Simulation summary

With r2SCAN, we obtain for Pd12TaY3 (space group P4/mmm) a ρ × λ (worst axis) of 33.4 ×10⁻¹⁶ Ω m². Calculations on Co2IrPt3 (space group Cmmm) with r2SCAN yield a ρ × λ (worst axis) of 11.4 ×10⁻¹⁶ Ω m² and a spin polarization P of the electric current of 16 %. With r2SCAN, we obtain for GaAgY (space group P-62m) a ρ × λ (worst axis) of 23.8 ×10⁻¹⁶ Ω m². With r2SCAN, we obtain for GaNiFe2N (space group P4/mmm) a ρ × λ (worst axis) of 48.4 ×10⁻¹⁶ Ω m². With r2SCAN, we obtain for Al3NiZr2 (space group P6_3/mmc) a ρ × λ (worst axis) of 24.5 ×10⁻¹⁶ Ω m² and a spin polarization P of the electric current of -14 %. Calculations on ZnCu4Ir (space group Cmmm) with r2SCAN yield a ρ × λ (worst axis) of 12.0 ×10⁻¹⁶ Ω m². Calculations on RhPdNiS4 (space group Imma) with r2SCAN yield a ρ × λ (worst axis) of 27.5 ×10⁻¹⁶ Ω m². With r2SCAN, we obtain for Zn2PtCa3 (space group Pnma) a ρ × λ (worst axis) of 35.6 ×10⁻¹⁶ Ω m². Calculations on Ir4CaGe2 (space group P4_2/mnm) with r2SCAN yield a ρ × λ (worst axis) of 25.8 ×10⁻¹⁶ Ω m². Calculations on Au2ZrY (space group Amm2) with r2SCAN yield a ρ × λ (worst axis) of 40.2 ×10⁻¹⁶ Ω m². With r2SCAN, we obtain for Au2Sb (space group Cmcm) a ρ × λ (worst axis) of 12.2 ×10⁻¹⁶ Ω m². With r2SCAN, we obtain for ScRuSn (space group Cmcm) a ρ × λ (worst axis) of 17.0 ×10⁻¹⁶ Ω m². Calculations on Ir2FeMn (space group P4/mmm) with r2SCAN yield a ρ × λ (worst axis) of 17.3 ×10⁻¹⁶ Ω m² and a spin polarization P of the electric current of -44 %. Calculations on PtNi8Ca3 (space group R-3m) with r2SCAN yield a ρ × λ (worst axis) of 22.1 ×10⁻¹⁶ Ω m² and a spin polarization P of the electric current of 17 %. With r²SCAN+rVV10, we obtain for Ag3IrBr7 (space group Cm) a ρ × λ (worst axis) of 601 ×10⁻¹⁶ Ω m² and a spin polarization P of the electric current of -33 %. Calculations on PdRh5La8 (space group I-4) with r2SCAN yield a ρ × λ (worst axis) of 29.4 ×10⁻¹⁶ Ω m². With r2SCAN, we obtain for InRu2La6 (space group C2/m) a ρ × λ (worst axis) of 22.7 ×10⁻¹⁶ Ω m². With r2SCAN, we obtain for Cu2LiO3 (space group Pmmn) a ρ × λ (worst axis) of 123 ×10⁻¹⁶ Ω m². With r2SCAN, we obtain for Rh2Ni2La3Si4 (space group Immm) a ρ × λ (worst axis) of 35.8 ×10⁻¹⁶ Ω m². With r2SCAN, we obtain for Ti3Ni2In3 (space group P-62m) a ρ × λ (worst axis) of 35.8 ×10⁻¹⁶ Ω m² and a spin polarization P of the electric current of -32 %. With r²SCAN+rVV10, we obtain for Sc5SbTe4 (space group I4/m) a ρ × λ (worst axis) of 14.6 ×10⁻¹⁶ Ω m². Calculations on Cu6Pd12Nb (space group R-3) with r2SCAN yield a ρ × λ (worst axis) of 23.8 ×10⁻¹⁶ Ω m². With r2SCAN, we obtain for Sc3P2Te (space group P-3m1) a ρ × λ (worst axis) of 129 ×10⁻¹⁶ Ω m². Calculations on Zr6Bi2Sb (space group P-62m) with r2SCAN yield a ρ × λ (worst axis) of 34.6 ×10⁻¹⁶ Ω m². Calculations on Bi2PtTi6 (space group P-62m) with r2SCAN yield a ρ × λ (worst axis) of 68.8 ×10⁻¹⁶ Ω m². With r2SCAN, we obtain for MgSc2 (space group Cmcm) a ρ × λ (worst axis) of 42.4 ×10⁻¹⁶ Ω m² and a spin polarization P of the electric current of -6 %. With r2SCAN, we obtain for La6ZnIn (space group I4/mmm) a ρ × λ (worst axis) of 79.2 ×10⁻¹⁶ Ω m². With r2SCAN, we obtain for PdBa4Si3 (space group Pmm2) a ρ × λ (worst axis) of 253 ×10⁻¹⁶ Ω m². Calculations on PdSe (space group R3m) with r2SCAN yield a ρ × λ (worst axis) of 42.5 ×10⁻¹⁶ Ω m². Calculations on InCuCa (space group Pnma) with r2SCAN yield a ρ × λ (worst axis) of 32.0 ×10⁻¹⁶ Ω m². With r2SCAN, we obtain for GaAuCa4 (space group C2/c) a ρ × λ (worst axis) of 32.2 ×10⁻¹⁶ Ω m². With r2SCAN, we obtain for ZrRuAl (space group Pnma) a ρ × λ (worst axis) of 43.4 ×10⁻¹⁶ Ω m².